GGA-PBEsol run on AuPtCa2 (P2_1/m, monoclinic), (110) face, thickness t = 10.2 Å finished: DOS near EF (about ±0.2 eV) = 0.381 states/eV per atom
HSEsol run on Cu5YLa4 (P4/mmm, tetragonal), (110) face, thickness t = 10.0 Å finished: work function Φ = 2.90 eV
HSE run on AlRu2Nb2 (C2/m, monoclinic) finished: mean atomic volume = 16.1 Å3/atom
GGA-PBEsol run on YSc3Al2N6 (C2/m), neutral Al-on-Sc antisite (site 2 of 2), 36-atom cell, from the pure elements (remark: doubtful: the cell isn't fully relaxed) finished: ΔEf = 2.04 eV